DFT results

At the revTPSS level, ordered W₀.₅Mo₀.₅Ge₀.₂₅Si₁.₇₅ in P4mm, no. 99 (+1.2% equibiaxial strain in (001)) shows a calculated energy gap of 0.00 eV.